Calculated properties

- Ba5MgS6 in C2/m: PBEsol lowest zone-center optical phonon frequency (negative if imaginary) 17.29 cm-1, mean clamped-ion dielectric constant 5.238, directionally averaged long-wavelength refractive index 2.289
- ordered GaP0.75As0.25 in R-3m, in the In4P3As lattice: optB88-vdW D(E) averaged from about 0.2 eV below to about 0.2 eV above EF 0.515 states/eV per atom
- PdNi2Cd3 in P4/mmm: AM05 (remark: doubtful: it relaxed to a cell whose proportions differ from the given one's by over 8%) D(E) averaged from about 0.4 eV below to about 0.4 eV above EF 0.480 states/eV per atom
- ZnTlAlSe3Te in P1: r²SCAN density ρ 5.613 g cm⁻³, nearest-neighbor distance averaged over all atoms 2.493 Å, a 5.703 Å, b lattice parameter 5.722 Å, lattice constant c 7.130 Å, ⟨d⟩ from the Tl site to its 4 NNs 2.736 Å
- MgAgSeSO6 in Cm: r²SCAN mean Se–neighbor distance (3 nearest neighbors) 1.701 Å, mean S–neighbor distance (3 nearest neighbors) 1.541 Å
- Y2CdCu in P4/mmm: PET-MAD-S 1.6 (machine-learned potential) ΔHf -0.27 eV/atom
- LaIr2In2 in I4/mmm: HSE06 (remark: doubtful: it includes the strain energy of another functional's geometry) ΔHf -0.40 eV/atom
- Zr5TiN6 in P-3m1: PET-OMAD-S (machine-learned potential) second-order elastic constant C44 179.2 GPa, polycrystalline Poisson's ratio ν (Hill average) 0.266, longitudinal acoustic velocity (polycrystalline average) 7.712 km s⁻¹, isotropic aggregate VS 4.357 km s⁻¹, θD from the mean sound velocity 641.6 K
- Mo2InSn3 in Fmm2: rSCAN (remark: doubtful: it includes the strain energy of another functional's geometry) ΔHf 0.11 eV/atom
- Au4Al in Cmmm: HSE06 computed bandgap 0.00 eV; vs experiment: Au4Al (cubic): band gap 0 eV (metallic, no gap)
- Ru2Ni in I4/mmm: optB86b-vdW ρ0λ within the basal plane 4.182 10⁻¹⁶ Ω m², out-of-plane (c-axis) ρλ product 7.360 10⁻¹⁶ Ω m²
- Rb2AgBr3Cl in Amm2: MACE-MPA-0 (machine-learned potential) volume 40.1 Å³/atom
- Ta3Nb5 in P4/mmm: PBEsol ΔHf 0.00 eV/atom
- Ba2Bi2O2TeS2 in C2/m: r²SCAN volume 27.5 Å³/atom
- SnPtS3Se in Cm, +3% uniaxial strain along [001]: r2SCAN+D3(BJ) maximum distance from Sn to its first-shell neighbors 2.671 Å, mean transverse normal strain -1.080 %
- Li3VSe2Te2 in Cmm2, on the lattice of Li3NbSe2Te2: HSE06 computed minimum vertical band gap 2.299 eV
- LuZr2N3 in P-3m1: PET-OMat-S (machine-learned potential) Hill-averaged shear modulus GH 144.6 GPa, VRH Young's modulus 354.3 GPa, second-order elastic constant C11 394.9 GPa, second-order elastic constant C12 116.4 GPa, second-order elastic constant C13 129.2 GPa, second-order elastic constant C33 393.9 GPa
- Al4As3Bi in Amm2, in the Ga4As3Bi lattice: r²SCAN (remark: without LO-TO splitting) ω_max(Γ) 374 cm-1
- Cs2RhF5 in P4/mmm: HSEsol θD from the mean sound velocity 219.7 K
- In2SSe2 in Cc: HSE06 computed minimum vertical band gap 1.952 eV
- In2GaAlAsP3 in Cm: MACE-MPA-0+D3(BJ) (machine-learned potential) Γ-point frequency of the computational cell's topmost phonon branch 405.2 cm-1, formation energy referenced to the Cm phases of In2GaAlAs4 and In2GaAlP4 -3.497 meV atom⁻¹
- CuAg3Si2Se6 in P1: DD-r2SCANH computed bandgap 1.71 eV
- ZnBe4SSe4 in I-4m2: PET-MAD-S 1.6 (machine-learned potential) K0 77 GPa
- Na2BaO2 in P-3m1: RPA@r2SCAN ΔHf -1.97 eV/atom
- Ti4Zn in I4/mmm: r²SCAN a 2.884 Å, lattice constant c 19.92 Å, density ρ 5.151 g cm⁻³, nearest-neighbor distance averaged over all atoms 2.823 Å, minimum distance from Zn to its nearest neighbors 2.784 Å, maximum distance from Zn to its first-shell neighbors 2.884 Å
- Au4InSn3 in Pmm2: PBEsol K0 91 GPa
- AsNS2F6 in C2/m, external pressure of 1 GPa: rVV10 volume 14.9 Å³/atom
- AgPN2 in I-42d: HSE06 computed bandgap 3.40 eV
- ThCr2Si2-type SrCo2Si2, -0.5% (001) biaxial strain: HSE06 D(E) averaged from about 0.2 eV below to about 0.2 eV above EF 0.199 states/eV per atom, strain energy Es 0.630 meV atom⁻¹, avg. in-plane stress (+ = tension) -1.133 GPa
- LaLi4In in Cmmm: r2SCAN+SOC volume 22.7 Å³/atom
- Hf2ZnAl3 in R-3m: PET-MAD-S 1.6 (machine-learned potential) volume 16.6 Å³/atom
- BaAl2PtAu in I4mm: r²SCAN ΔHf -0.83 eV/atom